formula	case	functional	result
Ru(0001) (clean surface)	bis(acetylacetonato)dicarbonylruthenium adsorbed on a full inhibitor layer of butanethiol (bound by BuSH → C4H9S* + ½ H2; 5.7 per nm²), less one molecule per cell,, cell footprint 1.57 nm²	r2SCAN+rVV10	shortest H···H distance between the molecule and an inhibitor 2.13 Å; z(Ru, precursor) − z(top heavy atom, undisturbed layer) 2.1 Å; q_Bader of the adsorbed molecule -0.02 e
Cu(111) (clean surface)	tetraisopropoxohafnium adsorbed on a full inhibitor layer of acetic acid (bound by AcOH → C2H3O2* + ½ H2; 6.7 per nm²), cell footprint 1.48 nm²	r2SCAN+rVV10	shortest H···H distance between the molecule and an inhibitor 2.11 Å; z(Hf, precursor) − z(top heavy atom, undisturbed layer) 3.6 Å; q_Bader of the adsorbed molecule 0.01 e